Calculated properties

DFT (r2SCAN) gives tetragonal Al<sub>3</sub>N<sub>2</sub>As (space group I-4m2, no. 119) (under biaxial strain of +0.75% in the (001) plane) a volume of 13.7 Å3/atom.